DFT results

Q: What does r2SCAN give for Ru_Co at the Σ3 (112)[1-10] STGB in fluorite-type CoSi₂ (0.96 at/nm² of solute) (remark: not checked against measurements)?
A: The segregation energy from the same sort of site in bulk CoSi2 (negative if bound) (most stable site) is -1.02 eV.

Q: What does r2SCAN give for an In atom (with a share of the trapped electrons; neighbours O at 2.11, 2.18 and 2.21 Å; nearest metal Ga at 2.63 Å; 3.56 Å from the defect) at interstitial H (charge -1; as a hydroxyl; nearest metals Zn at 2.3 Å, Zn at 2.4 Å, Ga at 2.5 Å, Ga at 2.6 Å and Zn at 2.7 Å) in a-InGaZnO (In:Ga:Zn = 2:3:1) (remark: a learned potential made the glass; metals trap two of the electrons, and in HSE06 such forms are almost never as stable as charge +1)?
A: The gain of s electrons in the atom's sphere (relative to the same atom without the defect) is 0.21.